Computed values

Pb2AsI [R3m] was studied in DFT-r2SCAN, where its N(E) within ~0.2 eV of EF equals 0.032 states/eV per atom. Within BEEF-vdW, ScZrRuCo [P4mm] is found to have a N(E) within ~0.4 eV of EF of 0.521 states/eV per atom.